DFT results

Formula & Symmetry & System & Theory & Remark & Result \\
\hline
Fe$_{17}$La$_2$ & R$\bar{3}$m, rhombohedral & -1% (0001) biaxial strain & HSE06 & - & magnetic moment 2.34 μB per atom \\
zirconium monosulfide (ZrS) & P6$_3$/mmc, hexagonal & - & RPA@r2SCAN & doubtful: it includes the strain energy of another functional's geometry & formation energy -1.82 eV per atom \\